Calculated properties

At the DFT-PBEsol level, a neutral Ti vacancy (site 4 of 4) in Ti4CuAl5 in P3m1 (40-atom cell, from the pure elements) shows a ΔEf of 2.50 eV.
At the HSE06+D3(BJ) level, a neutral sulfur-on-tellurium antisite (STe) (site 2 of 2) in ordered WS1.5Te0.5 in P3m1 (36-atom cell, μi = μi(pure element)) (remark: doubtful: it includes the strain energy of another functional's geometry) shows a ΔEf of -1.49 eV.
At the mBEEF level, a neutral Al vacancy in Nb2Mo4IrAl in Pm (32-atom cell, from the pure elements) (remark: doubtful: it includes the strain energy of another functional's geometry) shows a ΔEf of 4.02 eV.
At the DFT (r2SCAN) level, a neutral phosphorus-on-indium antisite (PIn) (site 2 of 3) in ordered In0.875Ga0.125P in Fmm2 (32-atom cell, μi = μi(pure element)) shows a ΔEf of 2.76 eV.
According to DFT (r2SCAN), a neutral lanthanum monovacancy (VLa) (site 1 of 2) in Pd2La2PAsO2 in P4mm (32-atom cell, μi = μi(pure element)) has a ΔEf of 7.26 eV.
According to DFT-PBEsol, a neutral gallium monovacancy (VGa) (site 1 of 3) in SnGa3La4 in Pmm2 (32-atom cell, μi = μi(pure element)) has a ΔEf of 2.18 eV.
According to DFT (r2SCAN), a neutral zirconium-on-hafnium antisite (ZrHf) (site 2 of 6) in NbZrHf6N8 in Cm (48-atom cell, μi = μi(pure element)) has a ΔEf of -0.18 eV.
At the DFT-PBEsol level, a neutral selenium monovacancy (VSe) in ZnHg2SeTe2 in P3m1 (24-atom cell, μi = μi(pure element)) shows a ΔEf of 1.67 eV.
At the DFT-PBEsol level, a neutral nitrogen monovacancy (VN) (site 4 of 6) in AlGa3N3As in Pm (32-atom cell, μi = μi(pure element)) (remark: doubtful) shows a ΔEf of 2.17 eV.
At the r2SCAN+D3(BJ)-ATM level, a neutral tin-on-selenium antisite (SnSe) (site 1 of 4) in PtSnSe4 in P-3m1 (48-atom cell, μi = μi(pure element)) (remark: doubtful: it includes the strain energy of another functional's geometry) shows a ΔEf of 0.53 eV.
According to DFT (r2SCAN), a neutral arsenic-on-phosphorus antisite (AsP) (site 2 of 3) in Al6P3As2Sb in Cm (72-atom cell, μi = μi(pure element)) has a ΔEf of 0.14 eV.
According to DFT (LDA), a neutral iridium-on-scandium antisite (IrSc) in CrIrSc2O8 in Cmmm (24-atom cell, μi = μi(pure element)) (remark: doubtful: it includes the strain energy of another functional's geometry) has a ΔEf of 6.26 eV.